r²SCAN+rVV10 gives F-43m AlP(110) on R-3m B6As(10-11) a shortest interatomic distance across the interface of 1.95 angstrom and an interface dipole of -1.08 eV. r²SCAN+rVV10 gives Pm-3m TbZn(111) on Fm-3m SrCl2(111) a shortest interatomic distance across the interface of 2.70 angstrom and an interface dipole of -0.247 eV.